Calculated properties

CaMoO4 [P4/nbm] by SCAN+rVV10 (remark: doubtful) -> hole mass (harmonic mean over directions) 1.959 m_e